Simulation summary

crystal; theory; remark; interfacial energy of the grain boundary [J/m2]; GB excess volume per unit area [angstrom]
the Σ99 (771)[1-10] symmetric tilt grain boundary in fcc Al; r2SCAN; this method missed its lab check; 0.450; 0.27